Simulation summary

HSE06 hybrid DFT run on MnP-type rhodium monoarsenide (100), 11.2 Å film (remark: doubtful: it includes the strain energy of another functional's geometry) finished: surface energy per unit area = 1.63 J m-2
rVV10 run on Br6CaSn2 (C2/m), 2D slab, 1 layer finished: formation energy from the elements = -1.41 eV per atom
DFT (PBEsol) run on Sn2Ta (101) (I4/mcm), 8.6 Å film finished: electronic density of states near the Fermi level (within about 0.2 eV) = 0.607 states/eV per atom
r2SCAN meta-GGA run on Cu3Pt3Ti2 (10-10) (R32), 6.1 Å film finished: electronic density of states near the Fermi level (within about 0.2 eV) = 0.705 states/eV per atom
DFT (PBEsol) run on La14YAl (P4/mmm), neutral La vacancy (site 2 of 5), 32-atom cell finished: electronic density of states near the Fermi level (within about 0.4 eV) = 1.487 states/eV per atom
MS-PBEl run on FNa3Te (Pm-3m), iodine-on-tellurium substitution, 1 in 8 (remark: doubtful) finished: reflectance at 589 nm = 5.473 %, real refractive index (589 nm) = 1.591, extinction coefficient at 589 nm = 0.138, real refractive index (193 nm) = 1.846, extinction coefficient at 193 nm = 1.207
HSE06 hybrid DFT run on C4Ta3Ti (11-20) (R-3m), 7.8 Å film (remark: doubtful: it includes the strain energy of another functional's geometry) finished: surface energy per unit area = 3.72 J m-2
HSE06 hybrid DFT run on CaZnPH (R-3m) finished: calculated electronic band gap = 1.53 eV